In₆PAs₅ in R3, neutral As on the P site (As_P), 48-atom supercell, referenced to the pure elements | HSE06 (remark: doubtful: it includes the strain energy of another functional's geometry) | formation energy: -0.11 eV
Ti5TaRu6 in Immm | PET-OMat-S (machine-learned potential) | shear modulus (Hill average): 107.1 GPa | Young's modulus (Hill average): 274.9 GPa | Poisson's ratio (Hill average): 0.283 | longitudinal speed of sound in a polycrystal: 6.089 km/s | transverse speed of sound in a polycrystal: 3.347 km/s | elastic Debye temperature: 451.8 K